## CuPdTe2Se2 in P2, monoclinic, 2:2 superlattice
hybrid DFT (HSE06) results
formation energy: -0.16 eV atom⁻¹

## In2BrCl in Pmmm, 3 + 3 superlattice
PET-OMat-S (machine-learned potential) results
formation energy: -0.87 eV atom⁻¹

## RhIrGe2 in Pmc21, orthorhombic, 1:1 superlattice
DFT (r2SCAN) results
formation energy: -0.45 eV atom⁻¹

## InAlCu2Br8 in C2, monoclinic, 2:2 superlattice
DFT (r2SCAN) results
formation energy: -1.01 eV atom⁻¹

## Zr4TeSe in C2/m, monoclinic
hybrid DFT (HSE06) results
formation energy: -0.84 eV atom⁻¹

## Sr2Ca2NiCo3 in Pm, 2 + 2 superlattice
DFT (r2SCAN) results
remark: doubtful: it includes the strain energy of another functional's geometry
formation energy: 0.23 eV atom⁻¹

## NbTaN2 in Pmma, orthorhombic, 3:3 superlattice
PET-OMat-S (machine-learned potential) results
formation energy: -1.09 eV atom⁻¹

## SnAlTi6 in P-6m2, hexagonal, 1:1 superlattice
WC results
remark: doubtful: it includes the strain energy of another functional's geometry
formation energy: -0.30 eV atom⁻¹

## AgNiCo4 in Amm2, orthorhombic
DFT (r2SCAN) results
formation energy: 0.18 eV atom⁻¹

## SnCs2GeI6 in Fm-3m, cubic, 1:1 superlattice
PET-OMat-S (machine-learned potential) results
formation energy: -1.01 eV atom⁻¹

## GaAgPt2 in P4/mmm, tetragonal
SCAN results
remark: doubtful: it includes the strain energy of another functional's geometry
formation energy: -0.43 eV atom⁻¹

## Cu2Ir2RuAgNb2 in Pmmm, orthorhombic, 2:2 superlattice
DFT (r2SCAN) results
formation energy: -0.08 eV atom⁻¹

## NiSiGe in P4/mmm, tetragonal, 2:2 superlattice
DFT (r2SCAN) results
formation energy: -0.23 eV atom⁻¹

## Mo3Ta in Immm, orthorhombic
PET-OMAD-S (machine-learned potential) results
formation energy: -0.11 eV atom⁻¹

## AlCuV in P4/nmm, tetragonal
rSCAN results
remark: doubtful: it includes the strain energy of another functional's geometry
formation energy: -0.21 eV atom⁻¹

## CuNaBrI in P3m1, trigonal
PET-OMat-S (machine-learned potential) results
formation energy: -0.89 eV atom⁻¹

## AgSb in Pmma, orthorhombic
DFT (r2SCAN) results
formation energy: 0.10 eV atom⁻¹

## BiCuCa in F-43m, cubic
WC results
remark: doubtful: it includes the strain energy of another functional's geometry
formation energy: -0.52 eV atom⁻¹

## Sc2AsSb in R-3m, rhombohedral
hybrid DFT (HSE06) results
remark: doubtful: it includes the strain energy of another functional's geometry
formation energy: -1.35 eV atom⁻¹

## AlIrBe4 in F-43m, cubic
hybrid DFT (HSE06) results
formation energy: -0.69 eV atom⁻¹

## FeVTa2 in P4/mmm, tetragonal
WC results
formation energy: -0.14 eV atom⁻¹

## MgSrPH in P-6m2, hexagonal
DFT (PBEsol) results
formation energy: -0.82 eV atom⁻¹

## dimanganese boride in I4/mcm, tetragonal
PET-OMat-S (machine-learned potential) results
formation energy: -0.43 eV atom⁻¹
experimental value: formation enthalpy -0.316 eV/atom (tetragonal, 298 K)

## Zn3NiGdCe in Pmm2, orthorhombic, 1:1 superlattice
DFT (PBEsol) results
formation energy: -0.31 eV atom⁻¹

## Hf2NiCu3AlGa in P3m1, 1 + 1 superlattice
OFR2 results
remark: doubtful: it includes the strain energy of another functional's geometry
formation energy: -0.41 eV atom⁻¹

## Hf4Sc2AsP in Amm2, orthorhombic, 1:1 superlattice
hybrid DFT (HSE06) results
formation energy: -0.79 eV atom⁻¹

## Pt4IrCoMn2 in P4/mmm, tetragonal, 2:2 superlattice
hybrid DFT (HSE06) results
remark: not the ground state; doubtful: it includes the strain energy of another functional's geometry
formation energy: -0.48 eV atom⁻¹

## Ti4CrWGa4 in P4/m
DFT (PBEsol) results
formation energy: -0.31 eV atom⁻¹

## Nb2S3 in P21/m, monoclinic
r²SCAN+D3(BJ) results
remark: doubtful: it includes the strain energy of another functional's geometry
formation energy: -1.35 eV atom⁻¹

## Co2YGe in Cmcm, orthorhombic
SevenNet-0 (machine-learned potential) results
formation energy: -0.50 eV atom⁻¹

## PtIrCo4Ti2 in P4/mmm, tetragonal, 1:1 superlattice
DFT-LDA results
formation energy: -0.55 eV atom⁻¹

## Ni3Cd in P63/mmc
MACE-MPA-0 (machine-learned potential) results
formation energy: 0.11 eV atom⁻¹